First-principles data

[r²SCAN+rVV10] wurtzite-type BeO, stress-free, uniform polarization reversal through the layered hexagonal structure (remark: the band's highest image may be no saddle): volume per cation at the transition state = 15.01 Å^3, ratio of lattice constants c/a at the transition state = 1.756, calculated E_gap (at the transition state) = 7.07 eV
[G₀W₀@r²SCAN + r²SCAN relaxation energies] HfZrO4 in Cmmm, Ce on Zr's site (remark: less sure for a partly filled d or f shell; the host's gap may be too narrow; not converged with the cell's size; not checked against measurements): charge-state transition level (−/0) referenced to the VBM = 3.49 eV
[r²SCAN] amorphous oxide with a metal composition of In:Ga:Zn = 10:1:1, 11 O atoms (those within 4 Å of the defect) at an O vacancy (charge 0; the missing O was bonded to 3 In; nearest metals In at 2.1 Å, In at 2.2 Å, In at 2.8 Å, In at 3.6 Å and In at 3.6 Å) (remark: not checked against measurements; a learned potential made the glass; it may ionize in a larger cell; includes a lasting rearrangement of the glass): mean O 1s ΔBE (initial state, same atoms, defective minus defect-free) = 0.06 eV
[RPBE//r²SCAN+rVV10] bare InN(11-20) surface, reaction SiH4(g) → SiH3* + H* (dissociative adsorption; SiH3 goes to the N atom and H to the In atom) at two bonded surface atoms (bare In and bare N), slab model with a 1.40 nm² lateral cell (remark: not checked against measurements): energy of the product relative to the separated reactants = -1.16 eV
[r²SCAN+SOC] LaCu2Si2 in I4/mmm (remark: not checked against measurements): G/A (ballistic) across (001) = 0.508 ×10¹⁵ S/m², G/A (ballistic) across (100) = 0.481 ×10¹⁵ S/m², G/A (ballistic) across (110) = 0.454 ×10¹⁵ S/m², G/A (ballistic) across (101) = 0.490 ×10¹⁵ S/m², G/A (ballistic) across (111) = 0.465 ×10¹⁵ S/m², ⟨G/A⟩ in the ballistic limit, averaged over all plane normals = 0.493 ×10¹⁵ S/m²
[HSE06] β-silicon nitride, Hg substitutional on Si, charge -1, spin 1/2, about Cs symmetry, nucleus: Hg with 4 N at 2.07 to 2.16 Å, part of the defect, 2.16 Å from the atom with the most spin (remark: the isotropic part lacks core polarization): ¹⁹⁹Hg hyperfine tensor eigenvalue of smallest absolute value = -709 MHz, Hg-199 hyperfine principal value with the intermediate modulus = -1133 MHz, largest-magnitude principal value of the ¹⁹⁹Hg hyperfine tensor = -1206 MHz
[PBEsol] amorphous InGaZnO4 surface with 6.9 OH groups per nm², band of the Ga-O stretch of OH bonded to two Ga (the higher in wavenumber of 2 such; one mode per cell) at the reacting site after the step O-GaMe2* + H2O → O-GaMe(OH)* + CH4 (earlier: GaMe3 binds at O-H and loses Me as CH4), computational cell 1.2 nm² in area (remark: not checked against measurements; one small patch, and a learned potential made the glass; the product may have lower forms): per-cell infrared absorption intensity for light polarized normal to the surface = 0.8 km/mol
[r²SCAN ΔSCF on HSE06 geometries] a-Al2O3 on a-InGaZn4O7, added N atom (bonded to 3 Al at 1.85 to 1.91 Å and 1 Zn at 2.04 Å; 2.4 Å into the amorphous Al2O3 from the interface) at an O vacancy with 2 N in place of 2 O beside it (charge 0; 1.3 Å into the amorphous Al2O3 from the interface) in a stack (remark: atoms' shifts narrowly missed their lab check; one small model of the interface; includes a wider rearrangement of the stack; atoms move off their sites): core-level N 1s binding energy (on a scale that puts the mean O 1s line of the amorphous Al2O3 at 531 eV, calibrated to one measured line of each element) = 395.47 eV
[HSE06 on r²SCAN geometries] amorphous ternary oxide containing gallium and zinc in a mole ratio of 5 to 1, Ga atom (neighbours O at 1.81, 1.82, 1.83 and 1.89 Å; nearest metal Ga at 3.14 Å; 2.42 Å from the defect) at interstitial H (charge +1; as a hydroxyl; nearest metals Ga at 2.4 Å, Ga at 2.4 Å, Ga at 2.8 Å, Ga at 3.0 Å and Ga at 3.1 Å) (remark: such values missed their lab check; a learned potential made the glass): ⁷¹Ga C_Q = 15.4 MHz, quadrupolar asymmetry parameter ηQ = 0.70
[PBEsol] polar orthorhombic (Pca21) ZrO2 with Sr on 6.25% of the cation sites and Mo on 6.25% of the cation sites, stress-free, single Zr28Sr2Mo2O64 special quasirandom structure, collective polarization reversal through the Pbcm intermediate with oxygen crossing the cation planes (remark: not checked against measurements): activation barrier for ferroelectric switching = 111.4 meV per formula unit, energy offset of the reversed-polarization state from the starting state, without dopant migration = 2.8 meV per formula unit, c-axis spontaneous polarization, half the polarization change on switching = 68.5 μC/cm2
[HISS] H interstitial in amorphous Sn-Zn-O (Sn:Zn = 1:1) (remark: a learned potential made the glass; not checked against measurements; leaves out levels buried in the valence band; some of its traps are shallow in r2SCAN, and may ionise in a larger cell): standard deviation over sites of the occupied Kohn-Sham defect level, charge -1, hydroxyl beside two trapped electrons = 0.53 eV
[r²SCAN+rVV10//rev-vdW-DF2] Zr(CH3CH(CH2)CH3)CpCl2 adsorbed on Al-terminated D023-ZrAl3(110) (remark: the same calculation in rev-vdW-DF2 missed its lab check): formation energy relative to Zr(s), CH4(g), HCl(g) and H2(g) = 3.53 eV
[r²SCAN on HSE06 geometries] alpha-quartz germania, Mg substitutional on Ge, charge -1, spin 1/2, about C2 symmetry, nucleus: Ge with 4 O at 1.74 to 1.75 Å, 3.74 Å from the atom with the most spin, mean of 2 alike: CQ(⁷³Ge) = 9.18 MHz, site spin magnetisation (Voronoi-cell integration) = 0.000 electrons
[rev-vdW-DF2] SiH2I on the Si-terminated (110) surface of Mo3Si precovered with 17.0 O/nm², slab area 1.35 × 10⁻¹⁴ cm² per cell (remark: the surface itself rearranges; the layer rearranges into a lower form than its reference; the layer has a lower arrangement that the search missed; the search may have missed a lower arrangement of the layer; may include a further rebuilding of the surface): shortest Si-Si bond length at the adsorbate/surface interface = 2.33 Å, d_Si–H of the adsorbed species = 1.49 Å, d_Si–I of the adsorbed species = 2.45 Å
[r²SCAN molecular dynamics] tungsten disulfide (WS2), S PKA, 2H polytype, bonded to 3 W, 150-atom supercell at 0 K, r2SCAN+rVV10 lattice, recoil along [0.8 -1 0.2 -0.14], 60° off a bond direction, passing 1.4 Å from the S atom 2.8 Å ahead (remark: not checked against measurements; from the kinematics of one head-on collision with a free atom): minimum hydrogen ion kinetic energy to reach the recoil threshold for any stable defect = 116 eV, minimum helium ion kinetic energy to reach the recoil threshold for any stable defect = 34.7 eV, minimum boron ion kinetic energy to reach the recoil threshold for any stable defect = 18.2 eV, minimum fluorine ion kinetic energy to reach the recoil threshold for any stable defect = 14.7 eV, minimum argon ion kinetic energy to reach the recoil threshold for any stable defect = 13.9 eV, minimum arsenic ion kinetic energy to reach the recoil threshold for any stable defect = 16.3 eV
[ωB97X-D3(BJ)] an intermediate of the gas-phase ligand exchange Co(Me-amd)2 + AlH3 → CoH(Me-amd) + AlH2(Me-amd), quartet, with both the old and the new bonds; Me-amd: N,N'-dimethylacetamidinate: aluminum–nitrogen distance for the bond that the reaction forms = 1.88 Å, Mayer bond order (MBO) of the Al–N bond created during the reaction = 0.80